Calculated properties

Within DFT (r2SCAN), Mn2VCr3W2O16 (space group Imm2) (remark: not the ground state) is found to have a mean separation ⟨d⟩ between vanadium and its 6 closest neighbors of 1.907 Å. tungsten vanadium selenide (WV3Se8) (space group Cm) was studied in rev-vdW-DF2, where its mean separation ⟨d⟩ between vanadium and its 6 closest neighbors equals 2.490 Å. TaVIrCo2 (space group Cmmm) was studied in DFT (r2SCAN), where its mean separation ⟨d⟩ between vanadium and its 6 closest neighbors equals 2.414 Å. Within DFT (r2SCAN), titanium vanadium sulfide (Ti3VS8) (space group Immm) is found to have a mean separation ⟨d⟩ between vanadium and its 6 closest neighbors of 2.374 Å. vanadium cadmium bromide (V2CdBr6) (space group C2/m) was studied in r²SCAN+D3(BJ), where its mean separation ⟨d⟩ between vanadium and its 6 closest neighbors equals 2.647 Å. Within r²SCAN+D3(BJ), ordered WVSTe2.5Se0.5 (space group Cm) is found to have a mean separation ⟨d⟩ between vanadium and its 6 closest neighbors of 2.590 Å. Within DFT (r2SCAN), titanium vanadium carbide (Ti3V2C5) (space group C2/m) is found to have a mean separation ⟨d⟩ between vanadium and its 6 closest neighbors of 2.114 Å. Within DFT (r2SCAN), VO2 (vanadium dioxide) (space group C2/m) is found to have a mean separation ⟨d⟩ between vanadium and its 6 closest neighbors of 1.924 Å. NbV3O8 (space group Pm) was studied in DFT (r2SCAN), where its mean separation ⟨d⟩ between vanadium and its 6 closest neighbors equals 1.971 Å and its mean separation ⟨d⟩ between niobium and its 6 closest neighbors equals 1.982 Å. vanadium molybdenum tin telluride (VMoSn3Te10) (space group Cm) was studied in DFT-PBEsol, where its mean separation ⟨d⟩ between vanadium and its 6 closest neighbors equals 2.691 Å and its mean separation ⟨d⟩ between molybdenum and its 6 closest neighbors equals 2.719 Å.